- PdV2Te6 [C2/m]: r2SCAN+rVV10 DOS(E<sub>F</sub>) (with SOC) 0.28 per eV per atom
- Ir1 Pd1 Rh1 Ta1 [Pmmm, #47]: r²SCAN ε<sub>2</sub>^inter(0.5 eV) 20, ε<sub>2</sub>^inter(0.75 eV) 29, ε<sub>2</sub>^inter(1 eV) 32, ε<sub>2</sub>^inter(1.25 eV) 33, ε<sub>2</sub>^inter(1.5 eV) 30, ε<sub>2</sub>^inter(2 eV) 35
- Ir1 P1 Te1 [Pbca, #61]: r²SCAN effective hole mass along the crystallographic c axis 0.43 mₑ, hole effective mass along [100] 0.60 mₑ, hole mass along the b-axis 0.96 mₑ
- Ag6 Ca3 Mg2 [Im-3m, #229]: r²SCAN ε<sub>2</sub>^inter(3 eV) 2.9, ε<sub>2</sub>^inter(5 eV) 3.5
- LaYAlSi [Amm2]: r²SCAN μ<sub>0M</sub> 0.061 T, P(E<sub>F</sub>) 13 %
- Cl8 Os1 Rb3 [P6<sub>3</sub>mc, #186]: r2SCAN+rVV10 cohesive energy with SOC 3.25 eV/atom
- Ca2ZnGa [P4/mmm]: r²SCAN abs(C<sub>Q</sub>) for Zn 3.59 MHz, highest NQR transition frequency for Zn 1.08 MHz, principal component of the electric field gradient at the gallium site -3.23 ×10²¹ V/m², electric field gradient asymmetry η at the gallium nucleus 0.00, abs(C<sub>Q</sub>) for Ga 13.4 MHz, highest NQR transition frequency for Ga 6.68 MHz
- C1 Ge1 Sc2 Y1 [P4/mmm, #123]: r²SCAN Y 4d projected DOS at the Fermi level (states/eV per Y atom) 0.59, Sc 3d projected DOS at the Fermi level (states/eV per Sc atom) 0.79, Ge 4s projected DOS at the Fermi level (states/eV per Ge atom) 0.006, Ge 4p projected DOS at the Fermi level (states/eV per Ge atom) 0.017, C 2p projected DOS at the Fermi level (states/eV per C atom) 0.036
- Am3O4Br [Cmcm]: r²SCAN hole effective mass along [100] 5.1 mₑ, hole mass along the b-axis 24 mₑ
- B2 SmRh: r²SCAN occupation n_5d per Sm atom 2.1, occupied Sm 5d band center relative to the Fermi level -2.47 eV, occupation n_4d per Rh atom 8.4, occupied Rh 4d band center relative to the Fermi level -2.27 eV
- Ge1 Rb3 S3 [C2/m, #12]: r2SCAN+rVV10 K<sub>0</sub> 23 GPa
- Rh7Sn3 [C2/m]: r²SCAN single-crystal elastic constant C46 5.2 GPa